DFT results

With hybrid DFT (HSE06), we obtain for a Pb-on-Hf substitution (Pb$_\text{Hf}$) in monoclinic hafnium oxide (No. 14) (charge +1, spin 1/2, about C1 symmetry, nucleus: Hf with 7 O at 2.04 to 2.22 Å, 2.17 Å from the atom with the most spin) (remark: the isotropic part lacks core polarization) an isotropic component of the ¹⁷⁷Hf hyperfine tensor of -16.1 MHz and a ¹⁷⁷Hf dipolar HFC A$_{dip}$ (A∥ = A$_{iso}$ + 2A_dip) of -0.71 MHz.